Simulation summary

| crystal | space group | system | theory | remark | result |
|---|---|---|---|---|---|
| monoclinic ZrO2 | P21/c | Hf on Zr's site next to N on O's site, charge +2, spin 1/2, on the O site with 3 Zr at a mean 2.09 Å, about C1 symmetry, nucleus: Zr with 7 O at 2.07 to 2.31 Å, 3.15 Å from the atom with the most spin | PBEsol on HSE06 geometries | - | ⁹¹Zr quadrupole coupling constant C_Q -44.5 MHz; net spin within the atom's Voronoi cell 0.009 electrons |
| HfZrO4 | Pc | Y on Zr's site next to interstitial H, polar orthorhombic phase, Hf and Zr in alternate (001) planes, charge -1, spin 1/2, about C1 symmetry, nucleus: Zr with 7 O at 2.04 to 2.31 Å, 3.55 Å from the atom with the most spin | DD-PBE0 on HSE06 geometries | not checked against measurements; this charge is never the stable one | ⁹¹Zr quadrupole coupling constant C_Q 21.5 MHz |